DFT results

revPBE+D3(BJ) predicts that a sheet of 6R-PbI2 [R-3m] (2 layers) has a hole conductivity effective mass (directional harmonic mean) of 1.585 mₑ.
r2SCAN predicts that Sc3Al2InN6 [Cm] has a hole conductivity effective mass (directional harmonic mean) of 0.444 mₑ.
PBEsol gives ordered In0.4Al0.6P0.4As0.6 [R3m] a hole conductivity effective mass (directional harmonic mean) of 0.218 mₑ, a Hill-averaged shear modulus G_H of 35.49 GPa, a VRH Young's modulus of 91.10 GPa, an elastic tensor component C11 of 124.2 GPa and an elastic tensor component C12 of 46.33 GPa.
TASK predicts that ordered Mg0.5Zn0.5Ga2O4 [F-43m] (remark: doubtful) has a hole conductivity effective mass (directional harmonic mean) of 2.418 mₑ.
r2SCAN predicts that SiGe3N4O2 [P1] (remark: doubtful) has a hole conductivity effective mass (directional harmonic mean) of 2.761 mₑ.
optB86b-vdW predicts that TlInS2 [I222] (remark: doubtful: the gap is so narrow that the bands may be inverted) has a hole conductivity effective mass (directional harmonic mean) of 0.483 mₑ.
PBEsol gives Sc3GaBAlN6 [Cm] a hole conductivity effective mass (directional harmonic mean) of 0.681 mₑ.
PBEsol predicts that La3YAl4O12 [Im-3m] (remark: doubtful) has a hole conductivity effective mass (directional harmonic mean) of 0.842 mₑ.